According to GGA-PBEsol, Sc$_{2}$SSe$_{2}$ [Immm] (at a pressure of 1 GPa) (remark: doubtful: the gap is so narrow that the bands may be crossed or inverted) has a calculated energy gap of 0.11 eV.
At the LDA+SOC level, CsAgI$_{2}$ [P4/nmm] shows a calculated energy gap of 1.12 eV.
At the HSE level, Al5BiAs2Se3 [Pmm2] shows a calculated energy gap of 1.16 eV.
At the r²SCAN level, NiAgIn$_{4}$ [P4/mmm] (at a pressure of 6 GPa) shows a calculated energy gap of 0.00 eV.